Task: estimate the r2SCAN+rVV10 result for C₁₄H₁₀Cl₂Fe₂O₄Si (C2/c).
Answer: hole mass 17° off the c-axis 15 m0 and hole mass along the b-axis 28 m0

Q: What does r2SCAN+rVV10 give for C₆H₆Cl₂FeN₂S₂ (C2/c)?
A: The main component Vzz of the EFG tensor at S is 15.1 ×10²¹ V/m², the (Vxx − Vyy)/Vzz at the S site is 0.29, the S quadrupolar coupling constant CQ (absolute value) is 25.4 MHz, the S NQR frequency ν_NQR (highest line) is 12.9 MHz, the main component Vzz of the EFG tensor at Cl is -7.10 ×10²¹ V/m² and the (Vxx − Vyy)/Vzz at the Cl site is 0.34.

Q: What does HSE06 give for Ba2IrF8 (C2/m)?
A: The maximum magnitude of the atomic-sphere moment μ(Ir) is 0.53 μ_B.

Task: estimate the r²SCAN result for sodium octafluorotantalate (C2/c).
Answer: modulus of rigidity (G) 24.3 GPa, E-modulus 62.8 GPa, Poisson's ratio 0.29, mass per unit volume 4.57 g cm⁻³, B 48.5 GPa and universal anisotropy index (5G_V/GR + KV/KR − 6) 0.38

Q: What does r²SCAN give for Nb₂TiZn₆ (P6/mmm) (remark: metallic, and in good metals electrons carry most of the heat)?
A: The K/μ is 1.46, the speed of longitudinal sound waves is 5.87 km/s, the vt is 3.51 km/s, the average elastic wave velocity vm is 3.89 km/s, the T_Debye is 468 K and the minimal lattice thermal conductivity (k_min) is 1.2 W/m·K.

Task: estimate the r²SCAN result for Ba₂InPt₂ (C2/c).
Answer: modulus of rigidity (G) 22.0 GPa, E-modulus 58.7 GPa, Poisson's ratio 0.33, mass per unit volume 9.37 g cm⁻³, B 57.6 GPa and universal anisotropy index (5G_V/GR + KV/KR − 6) 0.25

Task: estimate the r²SCAN result for GeHfSc₃Si₇ (Pmm2).
Answer: minimum Si–Si interatomic distance 2.39 Å, shortest Ge–Si distance 2.42 Å, shortest Sc–Si distance 2.71 Å, shortest Hf–Si distance 2.72 Å and shortest Sc–Ge distance 2.75 Å

Task: estimate the r²SCAN result for F₆InLiSr (P312).
Answer: in-plane (ab) hole effective mass 11 m0 and mh* (∥ c) 19 m0

Q: What does r²SCAN give for Mg₃Pt₂Zr₂ (R3̄m)?
A: The optical absorption per unit volume of a small spherical particle in water between 400 and 700 nm is 17 μm²/μm³ and the optical absorption per unit volume of a small spherical particle in water between 700 and 1350 nm is 6.5 μm²/μm³.

Q: What does r2SCAN+rVV10 give for AcCs₃Np₂Te₆ (C2/m)?
A: The VBM offset between the two spin channels is 0.92 eV and the energy of the other spin channel's band edge above the conduction band minimum is 0.26 eV.

Task: estimate the r²SCAN result for In₂MgSr (Cmcm).
Answer: ε2 at 0.5 eV excluding the intraband (Drude) term 45, ε2 at 0.75 eV excluding the intraband (Drude) term 35, ε2 at 1 eV excluding the intraband (Drude) term 38, ε2 at 1.25 eV excluding the intraband (Drude) term 34, ε2 at 1.5 eV excluding the intraband (Drude) term 25 and ε2 at 2 eV excluding the intraband (Drude) term 20

Task: estimate the r2SCAN shifted to the HSE06 gap result for N₃Na₃Tc (P2₁/c).
Answer: refractive index n for 589 nm light polarised at 35° to the c axis 2.08, index of refraction for b-polarized light (589 nm) 2.42 and index of refraction at 40° to the a-axis for a wavelength of 589 nm 2.66

Q: What does r²SCAN give for AuNbPtZn (P4mm)?
A: The Fermi-level density of states is 0.49 per eV per atom.

Q: What does r²SCAN give for ZnCr5S8 (I-4m2)?
A: The 3d-projected electron count per Zn site in the occupied bands is 10, the occupied Zn 3d band centre relative to the VBM is -7.30 eV, the 3d-projected electron count per Cr site in the occupied bands is 4.7, the occupied Cr 3d band centre relative to the VBM is -2.61 eV, the 3p-projected electron count per S site in the occupied bands is 4.8 and the occupied S 3p band centre relative to the VBM is -3.67 eV.

Q: What does r2SCAN+U give for Co₂K₂Na₄O₅ (P4₂/mnm)?
A: The Co quadrupolar coupling constant CQ (absolute value) is 42.1 MHz and the Co NQR frequency ν_NQR (highest line) is 8.76 MHz.

Task: estimate the r²SCAN result for Bi2O2Te (I4/mmm).
Answer: energy separation between the two highest valence bands 1.14 eV

Task: estimate the r²SCAN result for AlGe₂Ni₉ (P4/mmm).
Answer: bulk modulus K 210 GPa

Q: What does r²SCAN give for AgO₈PdS₂ (P1̄)?
A: The E_form is -1.02 eV per atom.

Task: estimate the r²SCAN result for GeNi₂Pt (I4/mcm).
Answer: ε2 at 0.5 eV excluding the intraband (Drude) term 53, ε2 at 0.75 eV excluding the intraband (Drude) term 44, ε2 at 1 eV excluding the intraband (Drude) term 54, ε2 at 1.25 eV excluding the intraband (Drude) term 49, ε2 at 1.5 eV excluding the intraband (Drude) term 53 and ε2 at 2 eV excluding the intraband (Drude) term 31

Task: estimate the r²SCAN result for ordered Sc₃In₀.₅Al₁.₅ (P2₁/m).
Answer: Fermi-level density of states 0.71 per eV per atom

Task: estimate the r²SCAN result for Na₂O₆PbU (R3).
Answer: E above hull 27 meV per atom, cohesion energy 4.98 eV per atom, mass per unit volume 7.07 g cm⁻³ and formation energy per atom including spin-orbit coupling -2.234 eV per atom

Q: What does r2SCAN+rVV10 give for Cs₃Er₂Se₆Tb (C2/m)?
A: The hole mass along the b-axis is 0.54 m0, the effective mass of holes in the a direction is 0.54 m0 and the effective mass of holes along c* is 4.0 m0.

Q: What does r²SCAN give for Cu₇Mg₆ (R3̄m)?
A: The ε2 at 0.5 eV excluding the intraband (Drude) term is 118, the ε2 at 0.75 eV excluding the intraband (Drude) term is 48, the ε2 at 1 eV excluding the intraband (Drude) term is 37, the ε2 at 1.25 eV excluding the intraband (Drude) term is 29, the ε2 at 1.5 eV excluding the intraband (Drude) term is 24 and the ε2 at 2 eV excluding the intraband (Drude) term is 13.

Q: What does r²SCAN give for K3AuH4 (Pmmn)?
A: The shortest Au–H distance is 1.69 Å and the shortest K–H distance is 2.69 Å.